Crystal  Case  Theory  Remark  Result
chlorinated monoclinic HfO2(-111), with 2.3 terminal Cl and 6.9 bridging Cl per nm²  methoxo(methyl)bis(methylcyclopentadienyl)hafnium adsorbed, 1.31 nm² cell  r2SCAN+rVV10  includes the strain of a crowded layer  change in the surface-normal dipole moment per cell on adsorption, positive if its positive end is on the vacuum side 0.27 e Å; zero-point correction to the adsorption energy, ΔE_ZPE 0.03 eV; adsorption entropy ΔS_ads at 250 °C and 1 bar, harmonic approximation -208 J/(mol K)
Si(100)-(2×1), with one H on each dimer atom, carrying the product of Ru(chd)(CO)3 → Ru(chd)(CO)2* + CO  H2 adsorbed, 1.18 nm² cell  r2SCAN+rVV10  -  change in the surface-normal dipole moment per cell on adsorption, positive if its positive end is on the vacuum side -0.01 e Å; zero-point correction to the adsorption energy, ΔE_ZPE 0.04 eV; adsorption entropy ΔS_ads at 250 °C and 1 bar, harmonic approximation -65 J/(mol K)
a-Si3N4 surface bearing 4.3 NH2 groups and 4.3 NH groups per nm²  H2O adsorbed on a full inhibitor layer of 1,2,4-triazole (bound by triazole + NH2* → C2H2N3* + NH3; 3.4 per nm²), 1.16 nm² cell  r2SCAN+rVV10  one patch of a glass that a learned potential made; the slab has a lower form  change in the surface-normal dipole moment per cell on adsorption, positive if its positive end is on the vacuum side 0.35 e Å; zero-point correction to the adsorption energy, ΔE_ZPE 0.11 eV; adsorption entropy ΔS_ads at 250 °C and 1 bar, harmonic approximation -154 J/(mol K)
θ-TaN(0001) with 1 ML NH on the next-layer N sites  (dimethylamino)trimethylsilane adsorbed, 0.89 nm² cell  r2SCAN+rVV10  a structure isn't fully relaxed  change in the surface-normal dipole moment per cell on adsorption, positive if its positive end is on the vacuum side 0.07 e Å; adsorption-induced work function change -0.13 eV; zero-point correction to the adsorption energy, ΔE_ZPE 0.02 eV; adsorption entropy ΔS_ads at 250 °C and 1 bar, harmonic approximation -178 J/(mol K)
AlN(0001), with NH2 on three in four of the top Al atoms and NH3 on the rest, carrying the product of N-H* + Ru(dmpd)2 → N-Ru(dmpd)* + Hdmpd  H2 adsorbed, 1.00 nm² cell  r2SCAN+rVV10  the polar slab has an unscreened field; the precursor's own reaction is doubtful; the reference surface relaxed to a lower form  change in the surface-normal dipole moment per cell on adsorption, positive if its positive end is on the vacuum side 0.00 e Å; zero-point correction to the adsorption energy, ΔE_ZPE 0.03 eV; adsorption entropy ΔS_ads at 250 °C and 1 bar, harmonic approximation -53 J/(mol K)
clean (0001) surface of ruthenium  H2 adsorbed on a full inhibitor layer of 1-hexyne (bound by BuCCH → C6H9* + ½ H2; 6.3 per nm²), 1.57 nm² cell  r2SCAN+rVV10  -  change in the surface-normal dipole moment per cell on adsorption, positive if its positive end is on the vacuum side 0.00 e Å; adsorption-induced work function change 0.00 eV; zero-point correction to the adsorption energy, ΔE_ZPE 0.03 eV; adsorption entropy ΔS_ads at 250 °C and 1 bar, harmonic approximation -50 J/(mol K)
bare TiN(100) slab  H2 adsorbed on a full inhibitor layer of acetic acid (bound by AcOH → C2H3O2* + ½ H2; 5.6 per nm²), 1.78 nm² cell  r2SCAN+rVV10  -  change in the surface-normal dipole moment per cell on adsorption, positive if its positive end is on the vacuum side -0.03 e Å; adsorption-induced work function change 0.03 eV; zero-point correction to the adsorption energy, ΔE_ZPE 0.07 eV; adsorption entropy ΔS_ads at 250 °C and 1 bar, harmonic approximation -86 J/(mol K)
β-Mo2N-type W2N(001), tetragonal, bare  tetrakis(dimethylamido)hafnium adsorbed, 1.46 nm² cell  r2SCAN+rVV10  the slab has a lower form  change in the surface-normal dipole moment per cell on adsorption, positive if its positive end is on the vacuum side 0.68 e Å; adsorption-induced work function change -0.87 eV; zero-point correction to the adsorption energy, ΔE_ZPE 0.12 eV; adsorption entropy ΔS_ads at 250 °C and 1 bar, harmonic approximation -321 J/(mol K)
wurtzite CoO(0001) with 5.7 bridging OH per nm² (a model of cobalt's native oxide), carrying the product of Ru(tmm)(CO)3 → C7H5O3Ru* + H* (by C-H scission, and then H2O leaves to the gas, taking the surface's OH with it)  H2 adsorbed, 1.40 nm² cell  r2SCAN+rVV10  the precursor's own reaction is doubtful  change in the surface-normal dipole moment per cell on adsorption, positive if its positive end is on the vacuum side 0.33 e Å; zero-point correction to the adsorption energy, ΔE_ZPE 0.06 eV; adsorption entropy ΔS_ads at 250 °C and 1 bar, harmonic approximation -78 J/(mol K)
clean (110) surface of tungsten  H2 adsorbed on a full inhibitor layer of 1,3-dimethylimidazol-2-ylidene (bound by IMe → C5H7N2* + ½ H2; 3.4 per nm²), 1.48 nm² cell  r2SCAN+rVV10  -  change in the surface-normal dipole moment per cell on adsorption, positive if its positive end is on the vacuum side -0.01 e Å; adsorption-induced work function change 0.00 eV; zero-point correction to the adsorption energy, ΔE_ZPE 0.04 eV; adsorption entropy ΔS_ads at 250 °C and 1 bar, harmonic approximation -61 J/(mol K)
bare NiSi(010), in the setting Pnma, whose b is the shortest axis  bis(cyclopentadienyl)ruthenium adsorbed, 1.13 nm² cell  r2SCAN+rVV10  the adsorbed molecule has a nearly broken bond; the slab has a lower form  change in the surface-normal dipole moment per cell on adsorption, positive if its positive end is on the vacuum side 0.66 e Å; adsorption-induced work function change -1.06 eV; zero-point correction to the adsorption energy, ΔE_ZPE -0.04 eV; adsorption entropy ΔS_ads at 250 °C and 1 bar, harmonic approximation -178 J/(mol K)
clean (110) surface of molybdenum  bis(acetylacetonato)dicarbonylruthenium adsorbed, 1.54 nm² cell  r2SCAN+rVV10  the adsorbed molecule has a nearly broken bond  change in the surface-normal dipole moment per cell on adsorption, positive if its positive end is on the vacuum side 0.84 e Å; adsorption-induced work function change -1.04 eV; zero-point correction to the adsorption energy, ΔE_ZPE -0.21 eV; adsorption entropy ΔS_ads at 250 °C and 1 bar, harmonic approximation -261 J/(mol K)